Calculated properties

amorphous WO3 with 4.1 × 10¹⁴ OH/cm² (model of W native oxide), reaction O-H* + butanal → O-(butanal·H)*, supercell area of 1.46 nm² / r2SCAN+rVV10 (remark: this method missed its lab check on barriers; one patch of a glass that a learned potential made) / ETS − EIS, with the adsorbed state as initial state (IS): 0.53 eV / ΔETS (vs. separated reactants): -0.55 eV
clean copper (111) surface, reaction Ru(chd)(CO)3 → RuC8H7O2* + H* + CO* (in which further bonds part too; Ru(chd)(CO)3 = tricarbonyl(1,3-cyclohexadiene)ruthenium), supercell area of 0.88 nm² / RPBE//r2SCAN+rVV10 (remark: r2SCAN+rVV10 missed its lab check on barriers; a lower, reacted state exists) / ETS − EIS, with the adsorbed state as initial state (IS): 1.51 eV
hydroxylated monoclinic ZrO2(-111) facet bearing 4.5 bridging OH groups per square nanometer, reaction O-H* + HfCp(OMe)3 → O-Hf(C5H5)(OMe)2* + MeOH (HfCp(OMe)3 = (cyclopentadienyl)trimethoxohafnium), supercell area of 1.33 nm² / rev-vdW-DF2//r2SCAN+rVV10 (remark: r2SCAN+rVV10 missed its lab check on barriers; a lower path may exist; includes a rearrangement of the surface) / ETS − EIS, with the adsorbed state as initial state (IS): 1.02 eV
β-Si3N4 (0001) surface with NH2 and NH densities of 6.0 and 6.0 nm⁻², respectively, reaction N-H* + SiH4 → N-SiH3* + H2 (first ligand exchange), surface supercell of 1.50 nm² / r2SCAN+rVV10 (remark: this method missed its lab check on barriers) / surface reaction barrier from the adsorbed reactant, E_act: 1.45 eV / relative energy of the transition state (zero = separated reactants): 1.22 eV / Eb,rev referenced to the adsorbed products: 1.85 eV / ΔE‡_overall, largest rise from any state to a subsequent one, desorption step included: 1.45 eV
otherwise clean Si(001)-2×1, strained by +3.0% in its plane, reaction H* + H* → H2(g) (recombinative desorption) at neighbouring atoms of two dimers in one row (Si-H and Si-H), 2.51 nm² cell / RPBE//r2SCAN+rVV10 (remark: r2SCAN+rVV10 missed its lab check on barriers; a bare dimer is flat rather than buckled in some state; on this stretched face a flat dimer may be lower) / Ea: 2.01 eV / Eb,rev referenced to the adsorbed products: 0.27 eV
fluorinated (010)-oriented beta-phase Ga2O3, fluorine areal density 11.6×10¹⁴ cm⁻², ligand transfer F* + AlCl(CH3)2 → CH3* + AlFCl(CH3), which hands CH3 to a top Ga atom (originally bonded to 3 F and 2 O; already with 1 CH3 in place of as many F), cell area 1.37 nm² / RPBE//r2SCAN+rVV10 (remark: r2SCAN+rVV10 missed its lab check on barriers; a higher saddle may lie on the way; a lower path may exist; the barrier may be largely the molecule's release from another site; the surface is metastable, as it has a lower form) / forward activation barrier starting from the adsorbed reactant: 1.39 eV / apparent activation barrier relative to the separated reactants: 1.15 eV / reverse barrier height referenced to the adsorbed products: 0.61 eV
amorphous silicon oxycarbide with 9% C and no H (modelled as Si42C10O64), reaction Si-C + HF → Si-F + H-C of one molecule with one Si-C bond, at the bond with the lowest transition state found / PBE0-D3(BJ) on r2SCAN+rVV10 geometries (remark: barely checked against measurements; the glass is a bond-switching model; probably about 0.2 eV too low, to judge by coupled cluster on molecules) / ETS − E(lowest state of the molecule beside the bond): 1.36 eV
amorphous SiO2 film surface with an areal OH density of 4.1/nm², reaction O-H* + SiH2(NEt2)2 → O-SiH2(NEt2)* + HNEt2 (SiH2(NEt2)2 = bis(diethylamino)silane), supercell area of 1.45 nm² / rev-vdW-DF2//r2SCAN+rVV10 (remark: r2SCAN+rVV10 missed its lab check on barriers; one patch of a glass that a learned potential made; the reference surface relaxed to a lower form; the slab has a lower form) / ETS − EIS, with the adsorbed state as initial state (IS): 0.25 eV / ΔETS (vs. separated reactants): -0.86 eV
Si(001) 2×1 surface with the first layer replaced by Ge, without co-adsorbates, reaction AsH2* → AsH* + H* (decomposition of an adsorbed fragment; the group's H moves to a surface Ge atom that is three or more bonds from its site, and its As atom bonds to a surface Ge atom that is two bonds from its site) at the two atoms of one dimer (Ge-AsH2 and Ge-H), surface supercell of 2.36 nm² / HSE06-D3(BJ)//r2SCAN+rVV10 (remark: r2SCAN+rVV10 missed its lab check on barriers; a lower path may exist; other bonds change too; the saddle covers only part of the step) / Ea: 2.18 eV
OH-covered a-InGaZnO4 with 6.9 OH nm⁻², reaction O-Sn(iPr)(NMe2)2* + H2O → O-Sn(iPr)(NMe2)(OH)* + HNMe2 (co-reactant's ligand exchange; following O-H* + Sn(iPr)(NMe2)3 → O-Sn(iPr)(NMe2)2* + HNMe2; the grafted Sn is bonded to two O of the surface), surface supercell of 1.16 nm² / rev-vdW-DF2//r2SCAN+rVV10 (remark: r2SCAN+rVV10 missed its lab check on barriers; one patch of a glass that a learned potential made) / surface reaction barrier from the adsorbed reactant, E_act: 0.68 eV / relative energy of the transition state (zero = separated reactants): -0.13 eV / Eb,rev referenced to the adsorbed products: 0.48 eV
bare (100) face of TiN, reaction MoO2Cl2 → MoO2Cl* + Cl* at a full inhibitor layer of hexafluoroacetylacetone (enol) (bound by Hhfac → C5HO2F6* + ½ H2; 2.8 per nm²), supercell area of 1.78 nm² / rev-vdW-DF2//r2SCAN+rVV10 (remark: not checked against measurements; an unconfirmed saddle; its electronic state is in doubt) / ETS − EIS, with the adsorbed state as initial state (IS): 1.03 eV
H-covered Si0.75Ge0.25(001)-2×1, strained to the lattice of Si (−1.0%), reaction H* + H* → H2(g) (recombinative desorption) at the two atoms of one dimer (Ge-H and Ge-H), 2.36 nm² cell / HSE06-D3(BJ)//r2SCAN+rVV10 (remark: r2SCAN+rVV10 missed its lab check on barriers; one random arrangement of the alloy) / Ea: 2.28 eV / Eb,rev referenced to the adsorbed products: 0.88 eV